First-principles data

[DFT-r2SCAN] Sr3SeF3 [R-3, no. 148]: number of electrons in occupied 4p states per Se atom = 5.4, mean energy of the filled selenium 4p states measured from the valence band edge = -3.53 eV, number of electrons in occupied 2p states per F atom = 5.8, mean energy of the filled fluorine 2p states measured from the valence band edge = -7.24 eV